r2SCAN+rVV10 predicts that P4/mmm MnPt(001) on Amm2 BaTiO3(100) (remark: this method failed a lab check: work of separation) has an interfacial work of separation of 2.47 J/m^2.